Computed values

NaNi(SO4)2 (space group P-3) | r2SCAN+U | ⟨μ_spin(Ni)⟩ including induced moments: 1 μB
Zn2VO(PO4)2 (space group I4cm) | r2SCAN+U | ⟨μ_spin(V)⟩ including induced moments: 1 μB
Rb2MnSiSe4 (space group Fddd) | r2SCAN+rVV10 | ⟨μ_spin(Mn)⟩ including induced moments: 5 μB
Li2NiCl4 (space group Cmmm) | r2SCAN+U | ⟨μ_spin(Ni)⟩ including induced moments: 2 μB
NiCu3 (space group Cmmm) | r²SCAN | ⟨μ_spin(Ni)⟩ including induced moments: 0.31 μB
AlCrS3 (space group Pnma) | r²SCAN | ⟨μ_spin(Cr)⟩ including induced moments: 3 μB
RbPbTiCl6 (space group P1) | r2SCAN+U+rVV10 | ⟨μ_spin(Ti)⟩ including induced moments: 1 μB
RbFe(CO3)2 (space group R-3) | r2SCAN+U | ⟨μ_spin(Fe)⟩ including induced moments: 5 μB
V5Cr (space group Cmmm) | r²SCAN | ⟨μ_spin(Cr)⟩ including induced moments: 1.22 μB
LiBa3OsO6 (space group R-3c) | r²SCAN | ⟨μ_spin(Os)⟩ including induced moments: 2.91 μB
BaSm2CoO5 (space group Immm) | r²SCAN | ⟨μ_spin(Co)⟩ including induced moments: 2.91 μB
pentlandite-type Co8PdS8 | r²SCAN (remark: With all its spins parallel, the crystal lies 3.9 meV per spin above this order in r2SCAN, which is far less than in the model. So its spins don't follow the model, and none of these values can be relied on) | ⟨μ_spin(Co)⟩ including induced moments: 0.46 μB
Na3MnCr3Se8 (space group R-3m) | r²SCAN | ⟨μ_spin(Mn)⟩ including induced moments: 3 μB | ⟨μ_spin(Cr)⟩ including induced moments: 3 μB
Sr3TiRuO7 (space group I4mm) | r²SCAN | ⟨μ_spin(Ru)⟩ including induced moments: 1.99 μB
Ca2AgFeO3Se (space group P4/nmm) | r²SCAN | ⟨μ_spin(Fe)⟩ including induced moments: 4.7 μB
CaLaFeMoO6 (space group Pc) | r²SCAN | ⟨μ_spin(Fe)⟩ including induced moments: 4.49 μB | ⟨μ_spin(Mo)⟩ including induced moments: 1.5 μB